| Compound | Space group | Method | Result |
|---|---|---|---|
| ordered Ba0.5Sr0.5RhSi | P4mm | r2SCAN+rVV10 | L* 70; CIE a* 1; colour coordinate b* 11; chroma C* 11 |
| HfZr2Cu4Si4 | Immm | DFT-r2SCAN | mean atoms-in-molecules (AIM) basin volume for Hf 14.6 Å3; mean atoms-in-molecules (AIM) basin volume for Zr 13.6 Å3; mean atoms-in-molecules (AIM) basin volume for Cu 13.0 Å3; mean atoms-in-molecules (AIM) basin volume for Si 17.1 Å3 |